| Formula | Symmetry | Case | Method | Result |
|---|---|---|---|---|
| tetragonal ordered Ba0.5Sr0.5TiO3 | P4/mmm | SL with (m, n) = (1, 1) | DFT-PBEsol | electron effective mass m* 0.55 m_0 |
| GaAlN2 | Pmc21 | - | DFT-PBEsol | hole effective mass mh* harmonically averaged over directions 0.605 m_0 |